{"formula": "Ti3O", "sg": "No. 194", "xc": "r²SCAN", "calculated band gap [eV]": 0.00}
{"formula": "KGd3O2NI3", "sg": "No. 12", "xc": "r2SCAN+rVV10", "formation energy from the elements [eV per atom]": -2.45}